1. cyclo[CCHCH2CHCHCHCHCH] on the Al termination of θ-CuAl2(001): RPBE//rev-vdW-DF2 (remark: the same calculation in rev-vdW-DF2 missed its lab check) energy of formation from CH4(g) and H2(g) 10.79 eV
2. SiSiSi/Ir(211): RPBE//rev-vdW-DF2 (remark: the same calculation in rev-vdW-DF2 missed its lab check; an adsorbate's atoms are at most weakly bonded to each other) energy of formation from SiH4(g) and H2(g) -5.40 eV
3. CH2CCH* on N/Ti-terminated TiN(100): r²SCAN+rVV10//rev-vdW-DF2 (remark: the same calculation in rev-vdW-DF2 missed its lab check) energy of formation from CH4(g) and H2(g) 4.38 eV
4. Hf(HN(CH3)2)(NH2) adsorbed on Hf/N-terminated HfN(100): rev-vdW-DF2 (remark: this method missed its lab check; the program warned about an electronic state) ΔE_form (ref. Hf(s), CH4(g), NH3(g), H2(g)) 0.71 eV
5. NHN/Mo(111): r²SCAN+rVV10//rev-vdW-DF2 (remark: the same calculation in rev-vdW-DF2 missed its lab check) energy of formation from NH3(g) and H2(g) 0.45 eV
6. BN(C(CH3)(NCH(CH3)2))(CH(CH3)2)* on Co(0001): RPBE//rev-vdW-DF2 (remark: the same calculation in rev-vdW-DF2 missed its lab check) formation energy w.r.t. BH3(g) + NH3(g) + CH4(g) + H2(g) 7.29 eV
7. AlBrCl3* on Al/Sc-terminated Al3Sc(111): rev-vdW-DF2 (remark: this method missed its lab check) ΔE_form (ref. Al(s), HBr(g), HCl(g), H2(g)) -5.98 eV
8. Pt(MeCp)(CH3)2 adsorbed on Pt(111): rev-vdW-DF2 (remark: this method missed its lab check) energy of formation from Pt(s), CH4(g) and H2(g) 6.05 eV
9. zirconium nitride [Fm-3m, No. 225], neutral Zr vacancy (V_Zr): optB86b-vdW on r²SCAN geometries (remark: not checked against measurements) defect formation energy with the Zr chemical potential set to bulk Zr 3.21 eV
10. cyclo[C(CH2CH3)(SiCl)CHCHCHCH] adsorbed on Si-terminated CoSi2(111): rev-vdW-DF2 (remark: this method missed its lab check) formation energy w.r.t. CH4(g) + SiH4(g) + HCl(g) + H2(g) 5.05 eV
11. interstitial F in amorphous In-Ga-Zn oxide (In:Ga:Zn = 1:3:6), at a site where it rests at charge -1 as a fluoride ion, with F bonded to In at 2.13 Å, In at 2.21 Å, Fermi level at the conduction band minimum, against ½F2: DD-PBE0 (remark: a learned potential made the glass; not checked against measurements; one site in one model) formation energy in charge state -1 -4.76 eV
12. H_i defect in amorphous In-Ga oxide, cation ratio In:Ga = 1:5, site-averaged, Fermi level at the conduction band minimum (n-type limit), ½H2 reference: HSE06 (relaxed in HSE06) (remark: a learned potential made the glass; not checked against measurements; some of its traps are shallow in r2SCAN, and may ionise in a larger cell) formation energy in charge state -1 0.49 eV
13. V_O defect in the interface region of a-HfO2 on a-InGaZnO4, d = 3.7 Å from interface 1 into a-HfO2, local coordination 4 × Hf, EF = EV (a-InGaZnO4), μ ref. O2 molecule: HISS (remark: one site in one model; a lower structure may be missing; not checked against measurements) defect formation energy in charge state +2 -4.39 eV
14. F_i defect in amorphous In-Ga oxide, cation ratio In:Ga = 1:2, fluoride site in the -1 state, F–cation distances 1.95 Å (Ga) and 2.11 Å (In), EF at the CB edge, ref. ½F2: HSE06 (relaxed in HSE06) (remark: a learned potential made the glass; not checked against measurements; one site in one model) formation energy in charge state -1 -3.66 eV
15. RuO(tmm) adsorbed on Ru(10-11), tmm: trimethylenemethane: RPBE//rev-vdW-DF2 (remark: the same calculation in rev-vdW-DF2 missed its lab check) ΔE_form (ref. Ru(s), CH4(g), H2O(g), H2(g)) 4.33 eV
16. O_i defect in amorphous In-Zn oxide, cation ratio In:Zn = 5:1, at a site where it rests at charge 0 as a peroxide ion, with O bonded to In at 2.11 Å, In at 2.27 Å, and O bonded to Zn at 2.15 Å, In at 2.23 Å, In at 2.23 Å, Fermi level at the conduction band minimum, against ½O2: DD-PBE0 (remark: a learned potential made the glass; not checked against measurements, and a related check on crystals missed; one site in one model) formation energy in charge state 0 0.45 eV, formation energy in charge state -2 -0.71 eV